Computed values

When monoclinic AlPd8V2 (C2/m) is calculated with DFT (r2SCAN), the total magnetic moment per atom is 0.00 μB per atom.

When orthorhombic Mn2ScB6 (Immm) is calculated with DFT (r2SCAN), the total magnetic moment per atom is 0.00 μB per atom.

When tetragonal PdCeAsO (P4/nmm) is calculated with DFT (r2SCAN), the total magnetic moment per atom is 0.00 μB per atom.

When Fe2Pd8Al (C2/m) is calculated with DFT (r2SCAN), the total magnetic moment per atom is 0.75 μB per atom.

When monoclinic AgLa2Si (P2_1/m) is calculated with DFT (r2SCAN), the total magnetic moment per atom is 0.22 μB per atom.

When tetragonal ZnPd6V (P4/mmm) is calculated with DFT (r2SCAN), the total magnetic moment per atom is 0.00 μB per atom.

We ran r2SCAN+U on rhombohedral Ba3VB3O9 (R-3) and found that its total magnetic moment per atom is 0.12 μB per atom.

When orthorhombic Cu3Ca2O5 (Cmmm) is calculated with DFT (r2SCAN), the total magnetic moment per atom is 0.00 μB per atom.